1. fivefold-coordinated site on ScF₃(100), reaction ScI* + 2 F* → Sc vacancy + ScF2I(g) at a top Sc atom (originally bonded to 5 F), 1.62 nm² cell: r2SCAN+rVV10 (remark: not checked against measurements; the vacancy's form may be peculiar to r2SCAN+rVV10) energy to desorb the etch product 5.57 eV
2. fluorinated (1̄11) surface of monoclinic ZrO₂ with 18.0 F atoms per nm², reaction ZrH* + 3 F* → Zr vacancy + ZrHF3(g) at a top Zr atom (originally bonded to already come out onto the surface, 6.4 Å from its site, and has 6 F), in a rebuilt form of the surface, 1.33 nm² cell: rev-vdW-DF2//r2SCAN+rVV10 (remark: not checked against measurements; includes a rearrangement of the surface; the surface has many rebuilt forms, and lower ones may exist; the surface is metastable, as it has a lower form) energy to desorb the etch product 1.91 eV
3. β-ZrF4(100), reaction Zr(NH3)2* + 4 F* → Zr vacancy + ZrF4(NH3)2(g) at a top Zr atom (originally bonded to 6 F), 1.54 nm² cell: HSE06-D3(BJ)//r2SCAN+rVV10 (remark: not checked against measurements) energy to desorb the etch product 3.87 eV
4. fluorinated beta-Ga₂O₃(010), 11.6 F/nm², reaction Ga(HCOO)* + 2 F* → Ga vacancy + GaF2(HCOO)(g) at a top Ga atom (originally bonded to 3 F and 2 O), 1.37 nm² cell: RPBE//r2SCAN+rVV10 (remark: not checked against measurements; the surface is metastable, as it has a lower form) energy to desorb the etch product 2.43 eV
5. amorphous HfO₂ with 6.7×10¹⁴ F atoms/cm², reaction Hf(hfac)* + 3 F* → Hf vacancy + HfF3(hfac)(g) at a top Hf atom (originally bonded to 5 F and 1 O), 1.19 nm² cell: ωB97M-V//r2SCAN+rVV10 (remark: not checked against measurements; a state may be metastable; one patch of a glass that a learned potential made; the surface is metastable, as it has a lower form) energy to desorb the etch product 4.99 eV
6. bare (0001) face of alpha-phase Al₂O₃, reaction Al(acac)3* + 3 H* (on O) → Al vacancy holding 3 H + Al(acac)3(g) at a top Al atom (originally bonded to 3 O), 1.37 nm² cell: r2SCAN+rVV10 (remark: not checked against measurements; a state may be metastable; crowded by its periodic images) energy to desorb the etch product 4.63 eV
7. fluorinated rutile SnO2(110), with 9.3 F per nm², reaction Sn(hfac)2* + 2 F* → Sn vacancy + SnF2(hfac)2(g) at a top Sn atom (originally bonded to 5 O and 1 F), 1.29 nm² cell: r2SCAN+rVV10 (remark: not checked against measurements; a state may be metastable; crowded by its periodic images; sensitive to the slab's thickness) energy to desorb the etch product 3.13 eV
8. amorphous HfF₄, reaction HfCl3* + F* → Hf vacancy + HfFCl3(g) at a top Hf atom (originally bonded to 6 F), 1.39 nm² cell: RPBE//r2SCAN+rVV10 (remark: not checked against measurements; a state may be metastable; one site of one small amorphous model) energy to desorb the etch product 0.10 eV
9. α-AlF₃(011̄2) carrying one AlF₃ adspecies, reaction Al(NMe2)3* → Al(NMe2)3(g) at the added Al atom (originally bonded to 5 F), 1.92 nm² cell: rev-vdW-DF2//r2SCAN+rVV10 (remark: not checked against measurements) energy to desorb the etch product 3.52 eV
10. bare wurtzite ZnO(10-10), reaction ZnCl2(NMe3)* + 2 H* (on O) → Zn vacancy holding 2 H + ZnCl2(NMe3)(g) at a top Zn atom (originally bonded to 3 O), 1.34 nm² cell: rev-vdW-DF2//r2SCAN+rVV10 (remark: not checked against measurements; a state may be metastable) energy to desorb the etch product 2.70 eV
11. fivefold-coordinated site on GaF₃(011̄2), reaction Ga(PMe3)* + 3 F* → Ga vacancy + GaF3(PMe3)(g) at a top Ga atom (originally bonded to 5 F), 2.01 nm² cell: rev-vdW-DF2//r2SCAN+rVV10 (remark: not checked against measurements) energy to desorb the etch product 4.46 eV
12. LiF (100), reaction Li* + F* → Li vacancy + LiF(g) at a top Li atom (originally bonded to 5 F), 1.18 nm² cell: rev-vdW-DF2//r2SCAN+rVV10 (remark: not checked against measurements) energy to desorb the etch product 3.79 eV
13. adatom-bearing Ru(0001), reaction Ru(hfac)2* → Ru(hfac)2(g) at the added Ru atom (originally bonded to 3 Ru), 1.57 nm² cell: rev-vdW-DF2//r2SCAN+rVV10 (remark: not checked against measurements) energy to desorb the etch product 4.85 eV
14. amorphous AlOF, reaction Al(TMEDA)* + 3 F* → Al vacancy + AlF3(TMEDA)(g) (TMEDA = tetramethylethylenediamine) at a top Al atom (originally bonded to 4 F and 2 O), in a rebuilt form of the surface, 1.39 nm² cell: HSE06-D3(BJ)//r2SCAN+rVV10 (remark: not checked against measurements; a state may be metastable; one site of one small amorphous model) energy to desorb the etch product 4.64 eV
15. LaF3(0001), reaction La(hfac)2* + F* → La vacancy + LaF(hfac)2(g) at a top La atom (originally bonded to 9 F), 1.33 nm² cell: rev-vdW-DF2//r2SCAN+rVV10 (remark: not checked against measurements; a state may be metastable) energy to desorb the etch product 4.71 eV
16. ZnF2(110), reaction ZnH2* → Zn vacancy + ZnH2(g) at a top Zn atom (originally bonded to 5 F), 1.65 nm² cell: r2SCAN+rVV10 (remark: not checked against measurements; a state may be metastable) energy to desorb the etch product 2.18 eV
17. NiCl2(10-14) with one added NiCl2 unit, reaction Ni(hfac)2* → Ni(hfac)2(g) at the added Ni atom (originally bonded to 4 Cl), 1.44 nm² cell: HSE06-D3(BJ)//r2SCAN+rVV10 (remark: not checked against measurements; a structure isn't fully relaxed; another spin state is close in energy; crowded by its periodic images) energy to desorb the etch product 1.56 eV
18. MgCl2(10-14), reaction MgBr* + Cl* → Mg vacancy + MgClBr(g) at a top Mg atom (originally bonded to 5 Cl), 1.56 nm² cell: HSE06-D3(BJ)//r2SCAN+rVV10 (remark: not checked against measurements) energy to desorb the etch product 3.45 eV
19. CoCl2(10-14), reaction CoBr* + Cl* → Co vacancy + CoClBr(g) at a top Co atom (originally bonded to 5 Cl), 1.49 nm² cell: ωB97M-V//r2SCAN+rVV10 (remark: not checked against measurements) energy to desorb the etch product 3.08 eV
20. SnF₄ (001), reaction SnCl* + 3 F* → Sn vacancy + SnF3Cl(g) at a top Sn atom (originally bonded to 6 F), 1.65 nm² cell: rev-vdW-DF2//r2SCAN+rVV10 (remark: not checked against measurements) energy to desorb the etch product 3.19 eV
21. β-ZrF₄ (100) facet, reaction Zr(THF)* + 4 F* → Zr vacancy + ZrF4(THF)(g) at a top Zr atom (originally bonded to 6 F), 1.54 nm² cell: HSE06-D3(BJ)//r2SCAN+rVV10 (remark: not checked against measurements) energy to desorb the etch product 3.67 eV
22. adatom-bearing Co(0001), reaction CoCl2(NH3)* → CoCl2(NH3)(g) at the added Co atom (originally bonded to 3 Co), 1.31 nm² cell: r2SCAN+rVV10 (remark: not checked against measurements; a state may be metastable) energy to desorb the etch product 3.38 eV
23. YF₃ (010), reaction Y(C2H5)* + 2 F* → Y vacancy + YF2(C2H5)(g) at a top Y atom (originally bonded to 8 F), 1.66 nm² cell: rev-vdW-DF2//r2SCAN+rVV10 (remark: not checked against measurements) energy to desorb the etch product 5.41 eV
24. clean bixbyite In₂O₃(111), reaction InCl3(THF)2* + 3 H* (on O) → In vacancy holding 3 H + InCl3(THF)2(g) at a top In atom (originally bonded to 5 O), 1.78 nm² cell: r2SCAN+rVV10 (remark: not checked against measurements; a state may be metastable) energy to desorb the etch product 2.64 eV
25. MgF₂ (110), reaction MgH* + F* → Mg vacancy + MgHF(g) at a top Mg atom (originally bonded to 5 F), 1.58 nm² cell: RPBE//r2SCAN+rVV10 (remark: not checked against measurements; a state may be metastable) energy to desorb the etch product 3.74 eV